gaseous HfCl3(NHMe) (name: trichloro(methylamido)hafnium) was studied in ωB97X-D3(BJ), where its Hirshfeld charge on the Hf atom equals 0.68 e, its Hirshfeld charge on each Cl atom equals -0.19 e and its Hirshfeld charge on the methylamido ligand equals -0.08 e.

gaseous Hf(tBu)Cl3 (name: (tert-butyl)trichlorohafnium) was studied in ωB97X-D3(BJ), where its Hirshfeld charge on the Hf atom equals 0.65 e, its Hirshfeld charge on the tert-butyl ligand equals -0.08 e and its Hirshfeld charge on each Cl atom equals -0.19 e.

Within ωB97X-D3(BJ), gaseous Hf(NMe2)(OH)3 (name: (dimethylamido)trihydroxohafnium) is found to have a Hirshfeld charge on the Hf atom of 0.83 e, a Hirshfeld charge on the dimethylamido ligand of -0.16 e and a Hirshfeld charge on each hydroxo ligand of -0.22 e.

Within ωB97X-D3(BJ), gaseous HfCp(NMe2)2⁻ (singlet, anion of: (cyclopentadienyl)bis(dimethylamido)hafnium) (remark: more diffuse functions might bind the anion more; the ion is at best metastable) is found to have a Hirshfeld charge on the Hf atom of 0.27 e, a Hirshfeld charge on the cyclopentadienyl ligand of -0.52 e, a least positive Hirshfeld charge on one dimethylamido ligand of -0.39 e and a most positive Hirshfeld charge on one dimethylamido ligand of -0.36 e.